formula; space group; case; theory; result
CrAlB; Cmcm; spin-orbit: if heavy; isotropic Eliashberg theory in r²SCAN; superconducting temperature by isotropic Eliashberg theory in r2SCAN, with any correction for spin-orbit coupling 0.0 K
Na2Sr2(SO4)3; I213; (100) surface; r²SCAN; surface energy 1.13 J/m2